[HSE06 hybrid DFT] Ba2F5 (Ibam) (remark: doubtful: the run may have ended in a false, metastable or unconverged electronic or spin state): density of states N(E) averaged over approximately EF ± 0.4 eV = 0.477 states/eV per atom
[PET-OMat-S (machine-learned potential)] CN3Zr4 (P-3m1): B0 = 227 GPa
[r²SCAN+SOC] Au3Ca2Ga4In (P-4m2), point defect Tl_{In}, substituted fraction x = 1/4: density of states N(E) averaged over approximately EF ± 0.4 eV = 0.363 states/eV per atom
[GGA-PBEsol] Rh4NiZn (C2/m): lowest q = 0 optical phonon frequency ν_opt (minus sign if imaginary) = 108.9 cm⁻¹